First-principles data

## alpha-N<sub>4</sub>Si<sub>3</sub>, Cd<sub>Si</sub>, Wyckoff 6c, CN = 4 (N), d<sub>avg</sub> = 1.73 Å, μ<sub>i</sub> = μ<sub>i</sub>(elemental phase)
HSE06 results
remark: not checked against measurements
defect formation energy at mid-gap: 5.69 eV
lowest-formation-energy charge state at midgap: -2 e
defect formation energy ΔH<sub>D</sub>,q (q = 0, E<sub>F</sub> = E<sub>V</sub>): 9.57 eV
defect formation energy ΔH<sub>D</sub>,q (q = -1, E<sub>F</sub> = E<sub>V</sub>): 10.36 eV
defect formation energy ΔH<sub>D</sub>,q (q = -2, E<sub>F</sub> = E<sub>V</sub>): 11.82 eV

## single Sb impurity atom in fluorosilicate glass (FSG) (SiOF) with 7% F, defect charge +1, E<sub>F</sub> at mid-gap, mean over cells (lowest-energy site in each)
DD-PBE0 on r2SCAN geometries results
remark: not checked against measurements; the glass is a bond-switching model
solution energy relative to a free Sb atom: 0.21 eV

## melt-quenched amorphous InGaZnO<sub>4</sub> (quench rate 3 K/ps), O atom (bonded to 3 Ga and 1 Zn; 3.68 Å from the defect) at interstitial H (charge +1; as a hydroxyl; nearest metals Ga at 2.3 Å, Ga at 2.4 Å, In at 2.6 Å, Ga at 3.0 Å and Ga at 3.0 Å)
LAK on r2SCAN geometries results
remark: such values missed their lab check; a learned potential made the glass
NQCC C_Q for ¹⁷O: -3.31 MHz

## Na adatom on free-standing 1L 1H-WSe<sub>2</sub> with one top-face Se atom exchanged for O, adsorbed from above, 81-atom sheet supercell
r2SCAN+rVV10 results
remark: the spin state depends on the k-mesh
highest occupied eigenvalue aligned to the electrostatic vacuum potential on the atom's side: -3.29 eV
E<sub>LUMO</sub> − E<sub>vac</sub> (atom side): -3.22 eV

## α-cristobalite SiO2(101) with 4.9 single silanols per nm², reaction O-Zr(C5H5)(NMe2)2* + H2O + H2O → O-Zr(C5H5)(NMe2)(OH)* + HNMe2 + H2O (co-reactant's ligand exchange; following O-H* + ZrCp(NMe2)3 → O-Zr(C5H5)(NMe2)2* + HNMe2; the grafted Zr is bonded to one O of the surface), 1.63 nm² cell
r2SCAN+rVV10 results
lower bound on the imaginary frequency of the transition state: 294 1/cm

## amorphous In-Zn-O with In:Zn = 1:1, Zn atom (bonded to 4 O at 1.94 to 2.08 Å), quenched structure 2, no defects
HSE06 on r2SCAN geometries results
remark: such values missed their lab check; a learned potential made the glass
C_Q(⁶⁷Zn): 22.3 MHz

## aqueous-phase acidic hydrolysis of the silicon–nitrogen bond by H<sub>3</sub>O⁺ in silicon nitride modeled as the Si(NH<sub>2</sub>)<sub>3</sub>-N(SiH<sub>3</sub>)<sub>2</sub> cluster, associative attack at 1 molar etchant, with 3 more water molecules included explicitly
ωB97M-V/SMD//B3LYP-D4 results
remark: this method missed its lab check; probably overstates the barrier, as another protonated group would leave first; ωB97M-V's Si-N barriers are far below those from measured etch rates
gas-phase electronic contribution to ΔG‡ at 25 °C: 58.8 kJ/mol
continuum solvation component of the Gibbs free energy barrier at 25 °C: 24.3 kJ/mol
ZPE correction to the activation free energy at 25 °C: -10.1 kJ/mol
thermal enthalpy contribution to the Gibbs free energy of activation at 25 °C: -4.6 kJ/mol
entropic contribution (−TΔS‡) to the Gibbs free energy of activation at 25 °C: 11.8 kJ/mol

## Ru(0001)-supported Zn2 cluster, lowest-energy structure found, unreacted with the surface
RPBE results
remark: the same calculation in r2SCAN+rVV10 missed its lab check
energy released per atom when isolated adatoms aggregate into the cluster (positive if exothermic): -0.02 eV
energy required to detach a single atom from the cluster onto the bare surface as an isolated adatom: -0.04 eV
formation energy per atom with respect to bulk metal: -0.47 eV
binding energy per atom relative to free atoms (positive = bound): 1.21 eV